Ta2PtNiSi2 in P21/m; MACE-MPA-0 (machine-learned potential); Voigt–Reuss–Hill shear modulus: 105.4 GPa; isotropic Young's modulus in the Voigt–Reuss–Hill (VRH) scheme: 278.1 GPa
ordered Ga0.5Al0.5As0.5Sb0.5 in Pmm2; MACE-MPA-0 (machine-learned potential); Voigt–Reuss–Hill shear modulus: 28.20 GPa; isotropic Young's modulus in the Voigt–Reuss–Hill (VRH) scheme: 72.40 GPa
InTe (indium(II) telluride) in P63/mmc, constrained to the InSe lattice; PET-OMat-S+D3(BJ) (machine-learned potential); Voigt–Reuss–Hill shear modulus: 12.46 GPa; isotropic Young's modulus in the Voigt–Reuss–Hill (VRH) scheme: 34.84 GPa; elastic constant C11: 74.69 GPa; elastic constant C12: 44.07 GPa; elastic constant C13: 40.65 GPa; elastic constant C33: 123.5 GPa
In2NP in Pmc21; PET-MAD-S 1.6 (machine-learned potential); Voigt–Reuss–Hill shear modulus: 39.62 GPa; isotropic Young's modulus in the Voigt–Reuss–Hill (VRH) scheme: 103.9 GPa; polycrystalline Poisson's ratio ν (Hill average): 0.311; Vickers hardness H_V from an empirical formula: 5.982 GPa; polycrystalline longitudinal elastic wave velocity v_l: 5.046 km s⁻¹; v_t (polycrystal): 2.643 km s⁻¹
CoRuAl2 in Fm-3m; MACE-MPA-0 (machine-learned potential); Voigt–Reuss–Hill shear modulus: 124.3 GPa; isotropic Young's modulus in the Voigt–Reuss–Hill (VRH) scheme: 309.5 GPa; elastic constant C11: 350.9 GPa; elastic constant C12: 128.3 GPa; elastic constant C44: 133.8 GPa; polycrystalline Poisson's ratio ν (Hill average): 0.245
SrPbO3 in Pm-3m; SevenNet-0 (machine-learned potential); Voigt–Reuss–Hill shear modulus: 59.24 GPa; isotropic Young's modulus in the Voigt–Reuss–Hill (VRH) scheme: 149.0 GPa; elastic constant C11: 219.6 GPa; elastic constant C12: 44.07 GPa; elastic constant C44: 45.31 GPa; polycrystalline Poisson's ratio ν (Hill average): 0.258
ScInN2 in R-3m; SevenNet-0 (machine-learned potential); Voigt–Reuss–Hill shear modulus: 72.95 GPa; isotropic Young's modulus in the Voigt–Reuss–Hill (VRH) scheme: 191.2 GPa; elastic constant C11: 283.2 GPa; elastic constant C12: 119.9 GPa; elastic constant C13: 103.6 GPa; elastic constant C33: 295.2 GPa
ordered RbIn0.5Al0.5Se2 in I-42m; PET-OMat-S (machine-learned potential); Voigt–Reuss–Hill shear modulus: 10.04 GPa; isotropic Young's modulus in the Voigt–Reuss–Hill (VRH) scheme: 25.72 GPa; elastic constant C11: 32.39 GPa; elastic constant C12: 10.73 GPa; elastic constant C13: 6.71 GPa; elastic constant C33: 70.27 GPa
ordered Ga0.5Al0.5P0.5Sb0.5 in P3m1; PBE; Voigt–Reuss–Hill shear modulus: 36.16 GPa; isotropic Young's modulus in the Voigt–Reuss–Hill (VRH) scheme: 90.37 GPa; elastic constant C11: 114.5 GPa; elastic constant C12: 38.10 GPa; elastic constant C13: 26.22 GPa
Cu2CdPb in Fm-3m; PET-OMat-S (machine-learned potential); Voigt–Reuss–Hill shear modulus: 5.24 GPa; isotropic Young's modulus in the Voigt–Reuss–Hill (VRH) scheme: 15.33 GPa; elastic constant C11: 73.14 GPa; elastic constant C12: 66.06 GPa; elastic constant C44: 6.81 GPa; polycrystalline Poisson's ratio ν (Hill average): 0.463
cubic PbTiO3 in Pm-3m, started as Pmmm; PBE+U; Voigt–Reuss–Hill shear modulus: 91.91 GPa; isotropic Young's modulus in the Voigt–Reuss–Hill (VRH) scheme: 233.6 GPa; ΔE relative to P4mm: 28.11 meV/atom; polycrystalline Poisson's ratio ν (Hill average): 0.271; polycrystalline longitudinal elastic wave velocity v_l: 6.043 km s⁻¹; vs measured: PbTiO3 (P4mm): Young's modulus 81 GPa (298 K); PbTiO3 (perovskite, P4mm): Poisson's ratio 0.2 (ceramic, approximate)
Ag2CdSiSe4 in I-4; MACE-MPA-0 (machine-learned potential); Voigt–Reuss–Hill shear modulus: 12.02 GPa; isotropic Young's modulus in the Voigt–Reuss–Hill (VRH) scheme: 33.08 GPa; elastic constant C11: 58.91 GPa; elastic constant C12: 39.57 GPa; elastic constant C13: 38.32 GPa; elastic constant C33: 51.29 GPa
ZnPbCl6 in R-3; PBE; Voigt–Reuss–Hill shear modulus: 11.90 GPa; isotropic Young's modulus in the Voigt–Reuss–Hill (VRH) scheme: 29.68 GPa; elastic constant C11: 29.88 GPa; elastic constant C12: 6.84 GPa; elastic constant C13: 16.04 GPa
Sn7Si in P3m1; PBE; Voigt–Reuss–Hill shear modulus: 21.64 GPa; isotropic Young's modulus in the Voigt–Reuss–Hill (VRH) scheme: 54.83 GPa; elastic constant C11: 69.23 GPa; elastic constant C12: 27.39 GPa; elastic constant C13: 19.94 GPa; elastic constant C33: 79.62 GPa
Ga4PAs2Sb in R3m; PET-MAD-S 1.6 (machine-learned potential); Voigt–Reuss–Hill shear modulus: 39.61 GPa; isotropic Young's modulus in the Voigt–Reuss–Hill (VRH) scheme: 98.02 GPa; elastic constant C11: 119.4 GPa; elastic constant C12: 36.11 GPa; elastic constant C13: 28.55 GPa; elastic constant C33: 134.5 GPa
ordered ZnS0.25Se0.5Te0.25 in Aem2; Stillinger-Weber (force field); Voigt–Reuss–Hill shear modulus: 33.44 GPa; isotropic Young's modulus in the Voigt–Reuss–Hill (VRH) scheme: 87.50 GPa; highest Γ-point phonon frequency of the simulation cell: 426.1 cm^-1; ΔE vs. I-4 order: 0.823 meV/atom